DFT results

1. Sc2MgNbC (P4/mmm): DFT-r2SCAN mean Bader basin volume (Sc) 12.9 Å³, mean Bader basin volume (Mg) 14.2 Å³, mean Bader basin volume (Nb) 34.3 Å³, mean Bader basin volume (C) 16.5 Å³
2. C15H19CoO (P-1): r2SCAN+rVV10 mean Bader basin volume (Co) 11.2 Å³, mean Bader basin volume (H) 6.8 Å³, mean Bader basin volume (C) 9.9 Å³, mean Bader basin volume (O) 18.7 Å³
3. monoclinic MoNaF6 (C2/m): r2SCAN+U mean Bader basin volume (Na) 8.2 Å³, mean Bader basin volume (Mo) 8.9 Å³, mean Bader basin volume (F) 17.0 Å³
4. rhombohedral ordered Ba0.5Ca0.5Au2Sn (R-3m): DFT-r2SCAN mean Bader basin volume (Ba) 26.6 Å³, mean Bader basin volume (Ca) 12.0 Å³, mean Bader basin volume (Au) 27.4 Å³, mean Bader basin volume (Sn) 24.2 Å³
5. monoclinic RhSr5Cl5 (C2/m): r2SCAN+rVV10 mean Bader basin volume (Sr) 21.2 Å³, mean Bader basin volume (Rh) 52.1 Å³, mean Bader basin volume (Cl) 36.3 Å³
6. trigonal ZrMo2O8 (zirconium molybdate) (P-31c): r2SCAN+rVV10 mean Bader basin volume (Zr) 10.2 Å³, mean Bader basin volume (Mo) 10.8 Å³, mean Bader basin volume (O) 17.0 Å³
7. orthorhombic NbSe5 (Cmcm): r2SCAN+rVV10 mean Bader basin volume (Nb) 12.9 Å³, mean Bader basin volume (Se) 27.0 Å³
8. orthorhombic In2IrRh (Pmmm): DFT-r2SCAN mean Bader basin volume (Rh) 17.8 Å³, mean Bader basin volume (Ir) 20.0 Å³, mean Bader basin volume (In) 14.3 Å³
9. tetragonal GaPt5Sc (P4/mmm): DFT-r2SCAN mean Bader basin volume (Sc) 9.1 Å³, mean Bader basin volume (Pt) 18.7 Å³, mean Bader basin volume (Ga) 10.2 Å³
10. orthorhombic BiSc4SbN (Cmcm): DFT-r2SCAN mean Bader basin volume (Sc) 12.1 Å³, mean Bader basin volume (Bi) 40.8 Å³, mean Bader basin volume (Sb) 40.4 Å³, mean Bader basin volume (N) 14.3 Å³
11. trigonal PtFrAtO6 (P312): DFT-r2SCAN mean Bader basin volume (Fr) 41.9 Å³, mean Bader basin volume (Pt) 12.2 Å³, mean Bader basin volume (At) 12.8 Å³, mean Bader basin volume (O) 15.8 Å³
12. C36H24N6O8S4Zn2 (P-1): r2SCAN+rVV10 mean Bader basin volume (N) 15.5 Å³, mean Bader basin volume (H) 6.9 Å³, mean Bader basin volume (Zn) 9.4 Å³, mean Bader basin volume (C) 9.5 Å³, mean Bader basin volume (O) 15.9 Å³, mean Bader basin volume (S) 25.1 Å³
13. RbFeCl4 (Pnma): r2SCAN+U+rVV10 mean Bader basin volume (Rb) 29.6 Å³, mean Bader basin volume (Fe) 11.0 Å³, mean Bader basin volume (Cl) 34.4 Å³
14. monoclinic NpSr2Na2O6 (C2/m): r2SCAN+U mean Bader basin volume (Na) 9.7 Å³, mean Bader basin volume (Sr) 17.8 Å³, mean Bader basin volume (Np) 14.2 Å³, mean Bader basin volume (O) 19.0 Å³
15. monoclinic Ag2Ba4O (P21/m): DFT-r2SCAN mean Bader basin volume (Ba) 37.7 Å³, mean Bader basin volume (Ag) 54.7 Å³, mean Bader basin volume (O) 18.5 Å³
16. orthorhombic Ni4YGe (Cmmm): DFT-r2SCAN mean Bader basin volume (Y) 14.2 Å³, mean Bader basin volume (Ni) 13.2 Å³, mean Bader basin volume (Ge) 15.4 Å³